Simulation summary

- amorphous In-Ga-O with In:Ga = 1:2, O atom (neighbours Ga at 1.84 Å (which has 4 O), Ga at 1.89 Å (5 O), Ga at 1.95 Å (4 O); 3.61 Å from the defect) at an O vacancy with one H 3.6 Å away (charge -1; as H on metal; the missing O was bonded to 1 In and 2 Ga; the metals nearest to the vacant site are In at 1.5 Å, Ga at 1.7 Å, In at 2.5 Å, Ga at 3.0 Å and Ga at 3.3 Å): r²SCAN ΔSCF (remark: not checked against measurements; a learned potential made the glass; metals trap two of the electrons, and in HSE06 such forms are almost never as stable as charge +1; without the cell's charged background, about 0.2 eV higher per unit of positive charge) ΔBE(O 1s) relative to the O mean in the defect-free film -0.17 eV